Computed values

amorphous In-Ga-O with In:Ga = 1:5, O atom (neighbours Ga at 1.87 Å (which has 4 O), Ga at 1.89 Å (4 O), In at 2.11 Å (5 O); 2.23 Å from the defect) at an O vacancy (charge 0; the missing O was bonded to 3 Ga; nearest metals Ga at 1.5 Å, Ga at 1.6 Å, Ga at 2.3 Å, In at 3.1 Å and Ga at 3.4 Å), 1 eV broadening applied, energy calibrant: measured ZnO peak
functional: r2SCAN with a full core hole
remark: such values missed their lab check; a learned potential made the glass
position of the 5th of 5 absorption peaks at the O K edge: 545.5 eV